First-principles data

Formula & Symmetry & Case & Method & Remark & Result \\
\hline
Cu2TiO4 & I41/amd & - & r2SCAN & - & maximum local magnetic moment 0.66 μB; magnetisation μ0M 0.00 T; magnetic energy difference ΔE = E_other − EFM (lowest-energy other order) -13 meV per magnetic atom \\
Ag2Cu3O6 & C2/m & double counting: following, bands: r2scan, kelvin: 600 & r²SCAN+DMFT at 600 K, paramagnetic & - & energy gap from paramagnetic DMFT 0.0 eV; m*/m_band (DMFT) 1.12; DMFT-calculated electronic heat capacity coefficient per f.u. 13.2 mJ/(mol K²); largest screened local moment along one axis from paramagnetic DMFT 0.11 μB; largest equal-time local moment ⟨m_z²⟩^(1/2) from dynamical mean-field theory (DMFT) 0.86 μB \\
Bi5O7I & Ibca & - & r²SCAN+D4 & - & shear modulus G 23 GPa; modulus of elasticity in tension 54 GPa \\
ZrWN₂ & P2₁/m, monoclinic & - & r2SCAN & - & ρ 11.43 g cm⁻³; atomisation energy per atom 6.77 eV per atom; N(EF) 0.39 per eV per atom \\
FeScSe₃ & P3m1, trigonal & - & r²SCAN+rVV10 & - & V/N 24.1 Å3/atom \\
CaBi₂O₄ & C2/m, monoclinic & - & r²SCAN+rVV10 & the crystal is unstable & energy required to liberate one O₂ molecule 4.09 eV per molecule \\
GeWO₅ & P-1, triclinic & - & r²SCAN+rVV10 & - & ρ 7.51 g cm⁻³; formation energy with respect to competing phases 40 meV atom⁻¹; atomisation energy per atom 5.92 eV per atom \\
AcSbS3 & P212121 & - & r²SCAN+rVV10 & - & ρ 5.85 g cm⁻³; formation energy with respect to competing phases -23 meV atom⁻¹; atomisation energy per atom 4.63 eV per atom \\
LN-type ZnSnO₃ & - & - & r2SCAN & - & net spin moment 0.00 μB per atom \\
MgAl₂Se₄ & I-4, tetragonal & - & AFQMC on cohesion (with the RPA's size correction) & - & E_coh (AFQMC) 3.95 eV per atom; correlation share of E_coh 34 % \\
La2HfO4 & Pbam & - & r²SCAN+rVV10 & - & enthalpy of formation -3.43 eV per atom \\
Sc₂VTe₅ & C2/m, monoclinic & - & r²SCAN+rVV10 & - & enthalpy of formation -1.02 eV per atom \\